Computed values

With r²SCAN+rVV10, we obtain for ordered Ta$_{0.25}$Nb$_{0.75}$ (Fm$\bar{3}$m, cubic) (remark: doubtful: it includes the strain energy of another functional's geometry) a mixing energy relative to Ta and Nb in the Im$\bar{3}$m structure of 0.633 meV/atom.